Calculated properties

With DFT (PBEsol), we obtain for Au incorporated on the Pt sublattice (Au_{Pt}) (6-fold site) in intermetallic PuPt₅ in #216 (1 in 20) (remark: not the ground state; doubtful) a total spin moment ms of the cell of 15.62 μB. With HSE06 hybrid DFT, we obtain for a (112̄0)-oriented ZnGaAsS surface in #160 (13.7 Å film) a mean nearest-neighbour (NN) spacing of 2.357 angstrom, an extent of the slab's atomic coordinates along the surface normal of 12.50 angstrom and a shortest interatomic distance of 2.271 angstrom. Calculations on a neutral vacancy on the Ta sublattice (V_{Ta}) (8-fold site) in intermetallic Ta₈W in #139 (27-atom cell, W-rich) with HSE06 hybrid DFT (remark: doubtful: it includes the strain energy of another functional's geometry) yield a formation energy of 3.17 eV. Calculations on the (010) surface plane of mercury zinc telluride HgZn₃Te₄ in #8 (6.5 Å film) with r2SCAN meta-GGA yield an ionization potential (IP) of 5.38 eV. With r2SCAN meta-GGA, we obtain for W incorporated on the Ge sublattice (W_{Ge}) in indium germanate (In₂Ge₂O₇) in #227 (1 in 8) (remark: doubtful: the moment doesn't fit the electron count, so bands are partly filled on this k-mesh) a calculated largest Eg near the Fermi energy of 1.722 eV and a calculated HOMO-LUMO gap of 0.000 eV. When undoped In2Ge2O7 (C2/m) is measured, the band gap is 4.43 eV. With r2SCAN meta-GGA, we obtain for the (0001) surface plane of gallium(III) phosphide (GaP) in #166 (12.7 Å film) a surface energy of 1.69 J/m². Experiment gives GaP (zinc-blende, F-43m) a surface energy of 1.9 J/m² ((110) face). With PBEsol+SOC, we obtain for a (100)-oriented intermetallic VPd surface in #129 (9.2 Å film) a work function φ of 4.23 eV. Calculations on neutral antisite Se on the S sublattice (Se_{S}) (next to 2 Hf and 1 Ti) in a sheet of Hf₂TiS₄Se₂ (27-atom cell, from the pure elements) with optPBE-vdW (remark: doubtful: it includes the strain energy of another functional's geometry) yield a formation energy of 0.59 eV. Calculations on Sn substituting for Al (site 1 of 2) in AgAl4 in I4/m (1 in 32) with r2SCAN meta-GGA yield a density of states within about 0.4 eV of the Fermi energy of 0.354 states/eV per atom. With r2SCAN meta-GGA, we obtain for a (112̄0)-oriented Mg₂Zn₃S₂Te₃ surface in #160 (6.3 Å film) a calculated band gap of 2.53 eV. Calculations on Rh2Al5 in P63/mmc with BLYP (remark: doubtful: it includes the strain energy of another functional's geometry) yield a formation energy of -0.77 eV per atom. Calculations on Li₈TeS₃ in #221 with DFT (PBEsol) yield an isotropic aggregate VP of 5.694 km/s, a transverse sound velocity vt of the polycrystalline aggregate of 3.502 km/s and a Debye temperature ΘD from the average sound velocity of 449.2 K. Calculations on Au in R-3m with r2SCAN+SOC yield a calculated band gap of 0.00 eV. As measured, Au (phase not stated) has a band gap of 0 eV (a metal, no gap). With B3PW91, we obtain for the rubidium silver arsenide Rb₅AgAs₂ in #166 a calculated largest Eg near the Fermi energy of 1.457 eV and a calculated HOMO-LUMO gap of 1.457 eV. With PET-MAD-S 1.6 (machine-learned potential), we obtain for a neutral Sc-on-In antisite (site 2 of 3) in Sc3In3AlN7 in R3m (42-atom cell, from the pure elements) a formation energy of -4.65 eV. Calculations on a (100)-oriented Ba₂Ag₃Se₂S₂ surface in #139 (9.5 Å film) with BEEF-vdW yield a calculated band gap of 0.00 eV.